Within r2SCAN, Pt2InGe in Pmmn is found to have an electronic DOS at the Fermi energy of 0.34 per eV per atom.
Within r2SCAN, Pd6AuZn in C2/m is found to have an electronic DOS at the Fermi energy of 0.93 per eV per atom.
Within r2SCAN, Ag7Al in P4/mmm is found to have an electronic DOS at the Fermi energy of 0.27 per eV per atom.
Within r2SCAN, MoRu3 in Imm2 is found to have an electronic DOS at the Fermi energy of 0.83 per eV per atom.
Within r2SCAN, ThV2Si2C in P4/mmm is found to have an electronic DOS at the Fermi energy of 0.55 per eV per atom.
Ba2PdAuAl6 in R-3m was studied in r2SCAN, where its electronic DOS at the Fermi energy equals 0.24 per eV per atom.
Within r2SCAN, CaMgAu6 in Pmm2 is found to have an electronic DOS at the Fermi energy of 0.28 per eV per atom.
Within r2SCAN, ScMg2Rh in I4/mmm is found to have an electronic DOS at the Fermi energy of 0.37 per eV per atom.
Within r2SCAN+rVV10, Sr2IrBiN in P4/mmm is found to have an electronic DOS at the Fermi energy of 0.43 per eV per atom.
TmAsSe in Pnma was studied in r2SCAN, where its electronic DOS at the Fermi energy equals 0.009 per eV per atom.
Within r2SCAN, LaTiTaGe2 in I-4m2 is found to have an electronic DOS at the Fermi energy of 0.63 per eV per atom.
WFe5 in P4/mmm was studied in r2SCAN, where its electronic DOS at the Fermi energy equals 0.68 per eV per atom.